Relaxed structures from a DFT study of the gas-phase ligand exchange Ti(CH3)Cl3 + AlI3 → TiCl3I + Al(CH3)I2

They can include metastable forms and fragments. Learned potentials proposed many of the starting structures.

The reactants' complex (1 Al, 1 C, 3 Cl, 3 H, 3 I and 1 Ti atoms, singlet), relaxed in ωB97X-D3(BJ):
12
pbc="F F F"
Ti 0.616 0.296 1.166
C 1.682 0.509 -0.525
H 1.385 1.431 -1.045
H 1.375 -0.377 -1.112
H 2.76 0.486 -0.318
Cl -1.365 1.22 -0.096
Cl 2.085 -0.892 2.266
Cl 0.707 2.185 2.236
Al -2.254 -0.723 -0.668
I -0.996 -1.936 1.225
I -4.668 -0.741 -0.314
I -1.327 -1.458 -2.816
